DFT results

MnTiVSe2S2 [Cm], (010) surface, ending in MnTiVSe2S2 over MnTiVSe2S2, from the bulk band edges
functional: r²SCAN
electron affinity: 4.98 eV

LaMnSbO₆ [P312], (11-20) surface plane, outermost layer O, subsurface O and O, from the bulk band edges
functional: r²SCAN+U
electron affinity: 4.37 eV

NaGa(NH₂)₄ [P2₁/c], (010) surface plane, outermost layer 2 H (out of N₆H₄), subsurface N (out of NaGaNH₂), 2 H, H, NaGaH₂ (out of NaGaNH₂), H, N₆H₂ (out of N₆H₄), H and NaGaNH₂, from the bulk band edges
functional: r²SCAN+rVV10
electron affinity: 2.34 eV

BiGeTe₃ [P-31m], (0001) surface plane, outermost layer 3 Te, subsurface Ge, from the bulk band edges
functional: HSE06
electron affinity: 4.35 eV

Ca₂RhNbO₆ [P2₁/c], (001) surface plane, outermost layer Ca₂O₂, subsurface 2 O, from the bulk band edges
functional: HSE06
electron affinity: 1.58 eV

AlSiSe₃ [P-31m], (0001) surface plane, outermost layer 3 Se, subsurface Si, from the bulk band edges
functional: r²SCAN+rVV10
electron affinity: 3.93 eV

pyrochlore Bi₂Pt₂O₇, (110) surface plane, outermost layer BiPtO₃, subsurface 2 O, from the bulk band edges
functional: HSE06
electron affinity: 3.55 eV

LiEu₄(CN₂)₃I₃ [P6₃/mmc], (11-22) surface plane, outermost layer half a layer of Eu, subsurface half a layer of I, half a layer of N, half a layer of LiC, half a layer of N, half a layer of I, half a layer of Eu and N, from the bulk band edges
functional: r²SCAN
electron affinity: 2.14 eV

Sr₄Hf₃SnO₁₂ [P-1], (001) surface plane, outermost layer 2 O, subsurface HfSn, from the bulk band edges
functional: HSE06
electron affinity: 0.77 eV

La₂MgO₄ [I4/mmm], (103) surface plane, outermost layer half a layer of O, subsurface O and La, from the bulk band edges
functional: HSE06
electron affinity: 2.55 eV

Hg(NO₃)I [Pnma], (001) surface plane, outermost layer I, subsurface 2 O, from the bulk band edges
functional: HSE06
electron affinity: 3.73 eV

MnCr₂Se₄ [C2/m], (110) surface plane, outermost layer Se, subsurface Cr, from the bulk band edges
functional: r²SCAN
electron affinity: 4.73 eV